DFT results

At the RPBE ΔSCF on r2SCAN+rVV10 geometries level, a surface Ir atom (bonded to 9 Ir, and to Mo of the adsorbate; 0.1 Å above the adsorbate-free surface's top heavy atom) beside the adsorbed product of the step MoO2Cl2 → MoOCl2* + O* on clean Ir(111) (0.98 nm⁻² coverage) (remark: its lab check passed, but had no case like this; the product may have lower forms) shows a core-level Ir 4f7/2 binding energy (from the Fermi level, calibrated to one measured line) of 60.78 eV and a core-level Ir 4f7/2 binding-energy shift (relative to the substrate's own line) of -0.03 eV.